{"compound": "IrRuFeTi", "space_group": "F-43m", "system": "99Ru Mössbauer spectrum", "method": "DFT-r2SCAN", "ruthenium isomer shift referenced to metallic ruthenium [mm/s]": -0.22, "quadrupolar coupling constant at the Ru nucleus [mm/s]": 0.00}
{"compound": "RuMgP", "space_group": "Pnma", "system": "99Ru Mössbauer spectrum", "method": "DFT-r2SCAN", "ruthenium isomer shift referenced to metallic ruthenium [mm/s]": -0.37, "quadrupolar coupling constant at the Ru nucleus [mm/s]": -0.21, "main component Vzz of the EFG tensor at Ru [×10²¹ V/m²]": -2.73, "Ru-site field-gradient asymmetry parameter": 0.62}
{"compound": "AlHfRu₂", "space_group": "P4/mmm", "system": "99Ru Mössbauer spectrum", "method": "DFT-r2SCAN", "ruthenium isomer shift referenced to metallic ruthenium [mm/s]": -0.29, "quadrupolar coupling constant at the Ru nucleus [mm/s]": -0.17, "main component Vzz of the EFG tensor at Ru [×10²¹ V/m²]": -2.14, "Ru-site field-gradient asymmetry parameter": 0.00}
{"compound": "Ru₂La₂Ca₃", "space_group": "C2/m", "system": "99Ru Mössbauer spectrum", "method": "DFT-r2SCAN", "ruthenium isomer shift referenced to metallic ruthenium [mm/s]": -0.02, "quadrupolar coupling constant at the Ru nucleus [mm/s]": -0.56, "main component Vzz of the EFG tensor at Ru [×10²¹ V/m²]": -7.24, "Ru-site field-gradient asymmetry parameter": 0.71}
{"compound": "RuCaB₄", "space_group": "Cmmm", "system": "99Ru Mössbauer spectrum", "method": "DFT-r2SCAN", "ruthenium isomer shift referenced to metallic ruthenium [mm/s]": -0.17, "quadrupolar coupling constant at the Ru nucleus [mm/s]": 0.24, "main component Vzz of the EFG tensor at Ru [×10²¹ V/m²]": 3.09, "Ru-site field-gradient asymmetry parameter": 0.62}
{"compound": "RuInI₆", "space_group": "C2", "system": "99Ru Mössbauer spectrum", "method": "r2SCAN+rVV10", "ruthenium isomer shift referenced to metallic ruthenium [mm/s]": -0.71, "quadrupolar coupling constant at the Ru nucleus [mm/s]": -1.26, "main component Vzz of the EFG tensor at Ru [×10²¹ V/m²]": -16.2, "Ru-site field-gradient asymmetry parameter": 0.06}
{"compound": "AuRu₂Y₅", "space_group": "I4/mcm", "system": "99Ru Mössbauer spectrum", "method": "DFT-r2SCAN", "ruthenium isomer shift referenced to metallic ruthenium [mm/s]": 0.24, "quadrupolar coupling constant at the Ru nucleus [mm/s]": -0.48, "main component Vzz of the EFG tensor at Ru [×10²¹ V/m²]": -6.15, "Ru-site field-gradient asymmetry parameter": 0.23}
{"compound": "GaPdRuMn", "space_group": "F-43m", "system": "99Ru Mössbauer spectrum", "method": "DFT-r2SCAN", "ruthenium isomer shift referenced to metallic ruthenium [mm/s]": -0.56, "quadrupolar coupling constant at the Ru nucleus [mm/s]": 0.01, "main component Vzz of the EFG tensor at Ru [×10²¹ V/m²]": 0.139, "Ru-site field-gradient asymmetry parameter": 0.00}
{"compound": "NbRuNa₂O₆", "space_group": "P2₁/c", "system": "99Ru Mössbauer spectrum", "method": "DFT-r2SCAN", "ruthenium isomer shift referenced to metallic ruthenium [mm/s]": 0.08, "quadrupolar coupling constant at the Ru nucleus [mm/s]": 0.03, "main component Vzz of the EFG tensor at Ru [×10²¹ V/m²]": 0.39, "Ru-site field-gradient asymmetry parameter": 0.64}
{"compound": "RuLa₂C₄", "space_group": "Ibam", "system": "99Ru Mössbauer spectrum", "method": "DFT-r2SCAN", "ruthenium isomer shift referenced to metallic ruthenium [mm/s]": -0.24, "quadrupolar coupling constant at the Ru nucleus [mm/s]": 0.77, "main component Vzz of the EFG tensor at Ru [×10²¹ V/m²]": 9.95, "Ru-site field-gradient asymmetry parameter": 0.50}
{"compound": "Rh₆RuCo", "space_group": "P4/mmm", "system": "99Ru Mössbauer spectrum", "method": "DFT-r2SCAN", "ruthenium isomer shift referenced to metallic ruthenium [mm/s]": -0.05, "quadrupolar coupling constant at the Ru nucleus [mm/s]": 0.04, "main component Vzz of the EFG tensor at Ru [×10²¹ V/m²]": 0.55, "Ru-site field-gradient asymmetry parameter": 0.00}
{"compound": "RuNiScP₂", "space_group": "I-4m2", "system": "99Ru Mössbauer spectrum", "method": "DFT-r2SCAN", "ruthenium isomer shift referenced to metallic ruthenium [mm/s]": -0.42, "quadrupolar coupling constant at the Ru nucleus [mm/s]": -0.03, "main component Vzz of the EFG tensor at Ru [×10²¹ V/m²]": -0.44, "Ru-site field-gradient asymmetry parameter": 0.00}
{"compound": "RuCoLaSi₂", "space_group": "I-4m2", "system": "99Ru Mössbauer spectrum", "method": "DFT-r2SCAN", "ruthenium isomer shift referenced to metallic ruthenium [mm/s]": -0.20, "quadrupolar coupling constant at the Ru nucleus [mm/s]": 0.03, "main component Vzz of the EFG tensor at Ru [×10²¹ V/m²]": 0.44, "Ru-site field-gradient asymmetry parameter": 0.00}
{"compound": "RuMn₂", "space_group": "P6₃/mmc", "system": "99Ru Mössbauer spectrum", "method": "DFT-r2SCAN", "ruthenium isomer shift referenced to metallic ruthenium [mm/s]": -0.20, "quadrupolar coupling constant at the Ru nucleus [mm/s]": 0.15, "main component Vzz of the EFG tensor at Ru [×10²¹ V/m²]": 1.92, "Ru-site field-gradient asymmetry parameter": 0.27}
{"compound": "Rh₃Ru₂FeSc₂B₂", "space_group": "Pbam", "system": "99Ru Mössbauer spectrum", "method": "DFT-r2SCAN", "ruthenium isomer shift referenced to metallic ruthenium [mm/s]": -0.19, "quadrupolar coupling constant at the Ru nucleus [mm/s]": -0.35, "main component Vzz of the EFG tensor at Ru [×10²¹ V/m²]": -4.46, "Ru-site field-gradient asymmetry parameter": 0.82}
{"compound": "RuVB", "space_group": "P-62m", "system": "99Ru Mössbauer spectrum", "method": "DFT-r2SCAN", "ruthenium isomer shift referenced to metallic ruthenium [mm/s]": 0.01, "quadrupolar coupling constant at the Ru nucleus [mm/s]": 0.60, "main component Vzz of the EFG tensor at Ru [×10²¹ V/m²]": 7.69, "Ru-site field-gradient asymmetry parameter": 0.08}
{"compound": "Sn₃Pd₂RuMg₃", "space_group": "P-62m", "system": "99Ru Mössbauer spectrum", "method": "DFT-r2SCAN", "ruthenium isomer shift referenced to metallic ruthenium [mm/s]": -0.57, "quadrupolar coupling constant at the Ru nucleus [mm/s]": 0.83, "main component Vzz of the EFG tensor at Ru [×10²¹ V/m²]": 10.7, "Ru-site field-gradient asymmetry parameter": 0.00}
{"compound": "RuYLa", "space_group": "I4mm", "system": "99Ru Mössbauer spectrum", "method": "r2SCAN+rVV10", "ruthenium isomer shift referenced to metallic ruthenium [mm/s]": 0.07, "quadrupolar coupling constant at the Ru nucleus [mm/s]": 0.43, "main component Vzz of the EFG tensor at Ru [×10²¹ V/m²]": 5.56, "Ru-site field-gradient asymmetry parameter": 0.00}
{"compound": "La6RuGa2", "space_group": "P-62m", "system": "99Ru Mössbauer spectrum", "method": "DFT-r2SCAN", "ruthenium isomer shift referenced to metallic ruthenium [mm/s]": 0.10, "quadrupolar coupling constant at the Ru nucleus [mm/s]": -0.12, "main component Vzz of the EFG tensor at Ru [×10²¹ V/m²]": -1.57, "Ru-site field-gradient asymmetry parameter": 0.00}
{"compound": "Ba6Ru2ON6", "space_group": "R-3", "system": "99Ru Mössbauer spectrum", "method": "DFT-r2SCAN", "ruthenium isomer shift referenced to metallic ruthenium [mm/s]": 0.54, "quadrupolar coupling constant at the Ru nucleus [mm/s]": 0.38, "main component Vzz of the EFG tensor at Ru [×10²¹ V/m²]": 4.91, "Ru-site field-gradient asymmetry parameter": 0.00}
{"compound": "Ru₂CaC₂", "space_group": "Fddd", "system": "99Ru Mössbauer spectrum", "method": "DFT-r2SCAN", "ruthenium isomer shift referenced to metallic ruthenium [mm/s]": -0.12, "quadrupolar coupling constant at the Ru nucleus [mm/s]": 0.47, "main component Vzz of the EFG tensor at Ru [×10²¹ V/m²]": 6.00, "Ru-site field-gradient asymmetry parameter": 0.10}
{"compound": "RuMoV₄", "space_group": "P4/mmm", "system": "99Ru Mössbauer spectrum", "method": "DFT-r2SCAN", "ruthenium isomer shift referenced to metallic ruthenium [mm/s]": 0.12, "quadrupolar coupling constant at the Ru nucleus [mm/s]": -0.32, "main component Vzz of the EFG tensor at Ru [×10²¹ V/m²]": -4.14, "Ru-site field-gradient asymmetry parameter": 0.00}
{"compound": "IrRu", "space_group": "P-6m2", "system": "99Ru Mössbauer spectrum", "method": "DFT-r2SCAN", "ruthenium isomer shift referenced to metallic ruthenium [mm/s]": -0.12, "quadrupolar coupling constant at the Ru nucleus [mm/s]": 0.05, "main component Vzz of the EFG tensor at Ru [×10²¹ V/m²]": 0.66, "Ru-site field-gradient asymmetry parameter": 0.00}
{"compound": "Ga₃IrRu₂", "space_group": "P4/mmm", "system": "99Ru Mössbauer spectrum", "method": "DFT-r2SCAN", "ruthenium isomer shift referenced to metallic ruthenium [mm/s]": -0.60, "quadrupolar coupling constant at the Ru nucleus [mm/s]": 0.07, "main component Vzz of the EFG tensor at Ru [×10²¹ V/m²]": 0.87, "Ru-site field-gradient asymmetry parameter": 0.00}
{"compound": "BiRuSc₄", "space_group": "C2/c", "system": "99Ru Mössbauer spectrum", "method": "DFT-r2SCAN", "ruthenium isomer shift referenced to metallic ruthenium [mm/s]": 0.27, "quadrupolar coupling constant at the Ru nucleus [mm/s]": -0.87, "main component Vzz of the EFG tensor at Ru [×10²¹ V/m²]": -11.2, "Ru-site field-gradient asymmetry parameter": 0.17}
{"compound": "Cu₄Ru₂La₃", "space_group": "C2/m", "system": "99Ru Mössbauer spectrum", "method": "DFT-r2SCAN", "ruthenium isomer shift referenced to metallic ruthenium [mm/s]": 0.09, "quadrupolar coupling constant at the Ru nucleus [mm/s]": 0.27, "main component Vzz of the EFG tensor at Ru [×10²¹ V/m²]": 3.53, "Ru-site field-gradient asymmetry parameter": 0.24}
{"compound": "Sr3ScRu2O9", "space_group": "P-3m1", "system": "99Ru Mössbauer spectrum", "method": "DFT-r2SCAN", "ruthenium isomer shift referenced to metallic ruthenium [mm/s]": -0.09, "quadrupolar coupling constant at the Ru nucleus [mm/s]": -0.03}
{"compound": "RuPt2", "space_group": "Cmcm", "system": "99Ru Mössbauer spectrum", "method": "DFT-r2SCAN", "ruthenium isomer shift referenced to metallic ruthenium [mm/s]": -0.33, "quadrupolar coupling constant at the Ru nucleus [mm/s]": -0.10, "main component Vzz of the EFG tensor at Ru [×10²¹ V/m²]": -1.23, "Ru-site field-gradient asymmetry parameter": 0.71}
{"compound": "RuCaP", "space_group": "P4/nmm", "system": "99Ru Mössbauer spectrum", "method": "DFT-r2SCAN", "ruthenium isomer shift referenced to metallic ruthenium [mm/s]": -0.43, "quadrupolar coupling constant at the Ru nucleus [mm/s]": 0.27, "main component Vzz of the EFG tensor at Ru [×10²¹ V/m²]": 3.48, "Ru-site field-gradient asymmetry parameter": 0.00}
{"compound": "Ru₄NbSc₃", "space_group": "I4/mmm", "system": "99Ru Mössbauer spectrum", "method": "DFT-r2SCAN", "ruthenium isomer shift referenced to metallic ruthenium [mm/s]": -0.07, "quadrupolar coupling constant at the Ru nucleus [mm/s]": 0.01, "main component Vzz of the EFG tensor at Ru [×10²¹ V/m²]": 0.159, "Ru-site field-gradient asymmetry parameter": 0.11}
{"compound": "Ru₂Li₃NaO₆", "space_group": "C2/m", "system": "99Ru Mössbauer spectrum", "method": "DFT-r2SCAN", "ruthenium isomer shift referenced to metallic ruthenium [mm/s]": -0.28, "quadrupolar coupling constant at the Ru nucleus [mm/s]": -0.43, "main component Vzz of the EFG tensor at Ru [×10²¹ V/m²]": -5.50, "Ru-site field-gradient asymmetry parameter": 0.26}
{"compound": "TaMnRuIr", "space_group": "F-43m", "system": "99Ru Mössbauer spectrum", "method": "DFT-r2SCAN", "ruthenium isomer shift referenced to metallic ruthenium [mm/s]": -0.25, "quadrupolar coupling constant at the Ru nucleus [mm/s]": 0.00}